Mg4SnSiO8 in P3m1, ε = +1.5% along [0001], all other strain components zero by HSE06@PBE -> calculated E_g^dir 4.614 eV
Ti2CO2 in I-4m2, under 6 GPa by HSE06 -> calculated E_g^dir 1.634 eV
GeSi3O8 in C2, (001) plane strained biaxially by +4.5%, remaining dimensions unchanged by HSE06@PBE -> calculated E_g^dir 6.257 eV
InScN2 in P4/mmm by LDA -> calculated E_g^dir 0.987 eV
Cd2SSe in P-4m2 by GW (G0W0 from PBE) -> calculated E_g^dir 1.439 eV
WMoS4 in P-3m1 by rev-vdW-DF2 -> calculated E_g^dir 1.517 eV [measured: Mo0.5W0.5S2 (alloy, P63/mmc): smallest direct gap = 1.86 eV (300 K, A exciton transition energy, exciton binding not added)]
In2GaYN4 in Pm, under 6 GPa by LDA -> calculated E_g^dir 0.857 eV
AlB3N4 in P-43m, uniaxial strain ε = +1.5% along [111] by HSE06@PBE -> calculated E_g^dir 4.936 eV